Within HSE06 on r2SCAN+rVV10 geometries, a freestanding (001)-oriented HfO2 thin film 2 cation layers thick, cut from the ferroelectric orthorhombic Pca2_1 phase (polar axis c, with 2 H2O taken up on each face per 26 Å² cell) (remark: not checked against measurements; it may have no barrier to the lower form; sensitive to the arrangement of H; only metastable; the k-mesh can miss a band edge) is found to have an ionisation energy (polarization's positive face) of 6.06 eV, an ionisation energy (polarization's negative face) of 6.49 eV, an electron affinity (polarization's positive face) of 0.72 eV, an electron affinity (polarization's negative face) of 1.15 eV and a theoretical band gap (counting any surface states) of 5.3 eV.

Within HSE06 on r2SCAN+rVV10 geometries, a t-ZrO2 (001) slab in vacuum (P42/nmc, 4 cation layers) (indexed on a 3.6 × 3.6 × 5.2 Å cell, with 2 H2O taken up on each face per 26 Å² cell) (remark: this method missed its lab check; it may have no barrier to the lower form; sensitive to the arrangement of H; only metastable; the k-mesh can miss a band edge) is found to have an ionisation energy (from the bulk band edge, mean of both faces) of 6.05 eV.

Within one-shot HSE06 on r2SCAN+rVV10 orbitals and geometries, an m-Hf0.5Zr0.5O2 (001) slab in vacuum (P21/c, 6 cation layers) (Hf and Zr in alternate planes, 2×1 cell, bare, doped with 2 Y for Hf and 1 O vacancy per 53 Å² cell, dopants in the second cation layer at the face with the lower vacuum level before doping) (remark: not checked against measurements; the k-mesh can miss a band edge) is found to have an ionisation energy (face with the higher vacuum level before doping) of 8.88 eV, an ionisation energy (face with the lower vacuum level before doping) of 9.00 eV, an electron affinity (face with the higher vacuum level before doping) of 3.85 eV, an electron affinity (face with the lower vacuum level before doping) of 3.97 eV and a theoretical band gap (counting any surface states) of 5.0 eV.